Al(CH3)2Cl adsorbed on Al-terminated RuAl(100) precovered with 2.5 (EtCp) per nm², 1.61 nm² of surface per periodic cell; RPBE//rev-vdW-DF2 (remark: the search may have missed a lower arrangement of the layer; a rough estimate, and no saddle); energy cost of forcing the molecule through the layer, with respect to the gas: 1.95 eV
hydroxylated In2O3(111) (bixbyite) carrying 3.4 bridging OH groups per nm², etch step *In + *OH + HF(g) + HF(g) → *In-F + HF(g) + H2O(g) (HF turning OH into H2O, with a second HF as the proton's relay), computational cell spanning 1.78 nm² in the surface plane; rev-vdW-DF2//r2SCAN+rVV10 (remark: not checked against measurements; a barrierless path may exist; a higher saddle may lie on the way; the saddle covers only a later part of the step; the saddle may be that of another motion); activation energy barrier with the start of the path taken as zero: 0.09 eV; ETS (relative to separated reactants): -1.98 eV
HfO2 (Pca21), Al on Hf's site next to Si on Hf's site, charge 0, spin 1/2, about C1 symmetry, nucleus: O with 1 Si at 1.66 Å and 2 Hf at 2.19 to 2.34 Å, 2.57 Å from the atom with the most spin; PBEsol on HSE06 geometries (remark: a lower, rearranged state exists; the electron may be partly the host's own); isotropic hyperfine interaction with the oxygen-17 nucleus: -12.9 MHz; ¹⁷O anisotropic HFCC A_aniso (A∥ = A_iso + 2A_aniso): -14.7 MHz; oxygen-17 quadrupole coupling constant (QCC): -3.79 MHz; net unpaired spin inside the atomic Voronoi polyhedron: 0.091 electrons
hydrogen-covered Si(001) with a (2×1) reconstruction, reaction GeH3SiH3(g) + H* → SiH3* + GeH4(g) (exchange with a surface group; the molecule's Si atom gives one of its own H atoms to the leaving group, and takes the surface's) at a surface Ge atom next to Si, calculated in a cell of 2.36 square nanometers; transition-state theory on HSE06-D3(BJ)//r2SCAN+rVV10 with a CCSD(T) cluster correction (remark: not checked against measurements); log10 of the first-order rate constant in s⁻¹ for barrier crossing from the adsorbed state at 800 °C: 3.1; log10 of the first-order rate constant in s⁻¹ for barrier crossing from the adsorbed state at 1000 °C: 4.7
short-circuited W(110)/ZrO2(001)/W(110) capacitor with a polar Pca2_1 film, 8 cation planes thick, bcc W strained to fit the film, abrupt single-domain model, polarization counted from cubic fluorite, with 1/2 O removed and 1/2 F added for each outermost cation at its top interface, at the bottom electrode; r2SCAN+rVV10 (remark: this method missed its lab check; includes any change in the interface's bonding); change in the interfacial barrier EC − EF on ferroelectric switching (P away from minus toward the electrode): -0.34 eV; effective interfacial screening length: -0.026 Å
Al(CH3)2/Al-terminated θ-CuAl2(001) with 2.2 hfac nm⁻² preadsorbed, 1.83 nm² cell, hfac: hexafluoroacetylacetonate; rev-vdW-DF2 (remark: this method missed its lab check on clean surfaces; the layer rearranges into a lower form than its reference; the layer has a lower arrangement that the search missed; the search may have missed a lower arrangement of the layer); formation energy relative to Al(s), CH4(g) and H2(g): 0.73 eV
Si(001)-(2×1) surface covered with adsorbed chlorine, band of the Ge-Si stretch of Si bonded to three Cl and Ge (mixed with the symmetric Si-Cl stretch of Cl bonded to Si; skeletal bend at Si bonded to three Cl and Ge; one mode per cell) at the reacting site after the step SiCl2(g) + Cl* → SiCl3* (at a surface Ge atom next to Si), cell covering 2.4 square nanometres; PBEsol (remark: not checked against measurements; the product may have lower forms; rough, from few k-points); per-cell infrared absorption intensity summed over x and y in the surface plane: 3.3 km/mol
amorphous 3:2:1 indium-gallium-zinc oxide, In atom (bonded to 5 O; 3.91 Å from the defect) at an O vacancy holding two H (charge 0; as two H on metals; the missing O was bonded to 1 In, 1 Ga and 1 Zn; nearest metals Ga at 1.8 Å, Zn at 1.9 Å, In at 2.2 Å, Ga at 3.2 Å and Ga at 3.5 Å); r²SCAN (remark: such values missed their lab check, which had only other elements; a learned potential made the glass); ¹¹⁵In quadrupolar coupling constant C_Q: -154 MHz; asymmetry ηQ of the quadrupole coupling tensor: 0.19